Computed values

[r2SCAN+rVV10] CdP2 [Pna21], Fe substituting for Cd, 1 in 8: total spin magnetic moment of the cell = 4 μ_B, largest local magnetic moment (spin contribution) = 3.270 μ_B
[PBEsol] Y3RuO6 [R-3, #148], neutral yttrium antisite on the ruthenium site (Y_Ru) (site 1 of 2), 40-atom supercell: total spin magnetic moment of the cell = 3 μ_B, largest local magnetic moment (spin contribution) = 0.896 μ_B
[r2SCAN+D3(BJ)-ATM] In5Ga3Te4Se4 [P3m1], P substituting for Se (site 2 of 4), 1 in 12 (remark: doubtful: the moment doesn't fit the electron count, so bands are partly filled on this k-mesh): total spin magnetic moment of the cell = 0.556 μ_B, largest local magnetic moment (spin contribution) = 0.138 μ_B
[revTPSS] wolframite-type scandium orthoniobate [P2/c, #13], yttrium atom occupying a niobium lattice site (Y_Nb), 1-in-4 replacement: total spin magnetic moment of the cell = 2 μ_B, largest local magnetic moment (spin contribution) = 0.272 μ_B
[PBEsol] zinc(II) oxide [Pbca, #61], neutral vacant zinc site (Va_Zn), 32-atom supercell (remark: doubtful: the moment doesn't fit the electron count, so bands are partly filled on this k-mesh): total spin magnetic moment of the cell = 1.823 μ_B, largest local magnetic moment (spin contribution) = 0.227 μ_B
[rVV10] C3N [Cmmm, #65], neutral vacant carbon site (Va_C) (site 1 of 2), 32-atom supercell (remark: doubtful: the moment doesn't fit the electron count, so bands are partly filled on this k-mesh): total spin magnetic moment of the cell = 1.556 μ_B, largest local magnetic moment (spin contribution) = 0.313 μ_B
[LDA] SiP2, Ge substituting for P (site 2 of 4) in a sheet, 1 in 32: total spin magnetic moment of the cell = 0.995 μ_B, largest local magnetic moment (spin contribution) = 0.299 μ_B
[PBEsol] PtS [P42/m], W substituting for Pt (site 3 of 3), 1 in 16 (remark: doubtful: the moment doesn't fit the electron count, so bands are partly filled on this k-mesh): total spin magnetic moment of the cell = 3.628 μ_B, largest local magnetic moment (spin contribution) = 1.693 μ_B
[PBEsol+D3(BJ)] BeH2O2 [P212121], P substituting for O (site 2 of 2), 1 in 16: total spin magnetic moment of the cell = 1 μ_B
[mBEEF] In7GaGeP7 [P1, #1], far configuration (remark: doubtful): total spin magnetic moment of the cell = 0.342 μ_B, largest local magnetic moment (spin contribution) = 0.119 μ_B
[PBEsol] zinc telluride [P6422, #181], titanium atom occupying a zinc lattice site (Ti_Zn), 1-in-12 replacement (remark: doubtful: the moment doesn't fit the electron count, so bands are partly filled on this k-mesh): total spin magnetic moment of the cell = 1.889 μ_B, largest local magnetic moment (spin contribution) = 1.397 μ_B
[DD-PBE0] InVO4 [Pnc2], neutral In-on-V antisite, 24-atom cell (remark: doubtful): total spin magnetic moment of the cell = 0.500 μ_B, largest local magnetic moment (spin contribution) = 0.299 μ_B